Computed values

Li2VNbO6 (R-3), on the lattice of Li2TaNbO6 by r²SCAN -> GH 93.62 GPa, Young's modulus (Voigt–Reuss–Hill average) 218.3 GPa, elastic constant C11 220.5 GPa, elastic constant C12 17.10 GPa, elastic constant C13 66.99 GPa
SnSi3O8 (C2), at 6 GPa by PBEsol -> mean atomic volume 12.0 Å³ per atom
MnFe2Co4Ni5 (Pmmm), at 4 GPa by PBEsol -> d_max from Ni to its first coordination shell 2.456 angstrom, volumetric change -1.914 %
Na2TaNbO6 (R3) by PBE -> mean atomic volume 12.3 Å³ per atom
Cd2ZnSeTe2 (P3m1), +0.75% biaxial strain in the (0001) plane by HSE06@PBE -> calculated minimum direct band gap 1.158 eV
HfZr2SiO8 (C222) by r²SCAN -> electron effective mass 0.94 mₑ
SnCdGe2Sb4 (Cm) by WC (remark: doubtful: it includes the strain energy of another functional's geometry) -> formation energy from the elements 0.27 eV/atom
Ga3AlO6 (R3), +3% biaxial strain in the (0001) plane by PET-OMAD-S (machine-learned potential) -> mean atomic volume 9.8 Å³ per atom
YVS6, 2D form, +1.2% biaxial strain in its plane by LDA -> calculated bandgap energy 0.00 eV
Co2CuAg (P3m1) by LAK -> magnetization M 0.93 μB/atom
YScAlN3 (I4mm) by SevenNet-0+D3(BJ) (machine-learned potential) (remark: without LO-TO splitting) -> maximum zone-center phonon frequency (no LO-TO splitting) 725 cm^-1
α-silicon nitride (P31c) by RPBE -> electron effective mass 0.68 mₑ; vs experiment: Si3N4 (amorphous): electron mass = 0.5 m_e (film, approximate value)
FePtNi6 (P4/mmm) by PBEsol -> lattice parameter a 3.550 angstrom, unit-cell edge length c 7.077 angstrom, volumetric mass density 11.23 g cm⁻³, average distance from each atom to its closest neighbor 2.467 angstrom, shortest center-to-vertex distance in the Ni coordination polyhedron 2.452 angstrom, d_max from Ni to its first coordination shell 2.561 angstrom
4H-strontium manganite (P6_3/mmc) by PBE (remark: not the ground state) -> maximum local spin moment 2.593 μB; vs experiment: SrMnO3 (cubic perovskite, Pm-3m): ordered moment = 2.6 μB (for Mn)
Ga4PAs2Sb (P3m1) by PBEsol (remark: without LO-TO splitting) -> maximum zone-center phonon frequency (no LO-TO splitting) 346 cm^-1
CuPt-ordered Ga2AsSb (R3m) by LDA -> average DOS within approximately ±0.2 eV of the Fermi level 0.023 states/eV per atom
copper(II) oxide (CuO), 2D form by PBE (remark: without LO-TO splitting) -> maximum zone-center phonon frequency (no LO-TO splitting) 570 cm^-1
InGaN2 (P3m1), +1.5% biaxial strain in the (0001) plane by PBEsol -> lattice parameter a 3.404 angstrom, unit-cell edge length c 16.35 angstrom, volumetric mass density 6.452 g cm⁻³, average distance from each atom to its closest neighbor 2.013 angstrom, shortest center-to-vertex distance in the Ga coordination polyhedron 1.928 angstrom, d_max from Ga to its first coordination shell 2.046 angstrom
BaPbZr2O6 (P4/mmm), -1.5% uniaxial strain along [110] by PBEsol -> average transverse strain 0.436 %
Cu2HgSiTe4 (I-42m), at 4 GPa by revPBE -> calculated bandgap energy 0.22 eV
Rb7MnP4 (Pmn21) by PBE -> magnetization M 0.17 μB/atom
AlCNi3 (Pm-3m), on the lattice of MgCNi3 by PBEsol -> average DOS within approximately ±0.2 eV of the Fermi level 0.450 states/eV per atom, maximum local spin moment 0.000 μB
dimanganese phosphide (Mn2P) (P-62m), spins ferromagnetic by PBE (remark: doubtful: the average over energy may be far from the value at the Fermi level itself, and can even change the other way) -> average DOS within approximately ±0.2 eV of the Fermi level 0.857 states/eV per atom
lambda-manganese dioxide, no spin by LDA+U (remark: doubtful: it includes the strain energy of another functional's geometry) -> energy relative to the FM-initialized state 3020 meV per Mn atom